DFT results

adsorbed MoO2I2 on Mo(321) with preadsorbed B at 16.2 atoms/nm² (surface cell area 1.11 nm²) was studied in rev-vdW-DF2 (remark: it may split as it lands; the search may have missed a lower arrangement of the layer), where its longest intra-adsorbate Mo-O bond length equals 2.13 Å.